First-principles data

gaseous P(NEtMe)3 by PBE0-D3(BJ) → r$_{min}$(P–N), centre to ligand 1.695 Å, max. P-N bond length (central atom to ligand) 1.736 Å, q$_{IAO}$ of the central P 0.91 e, QTAIM charge on the central P 2.10 e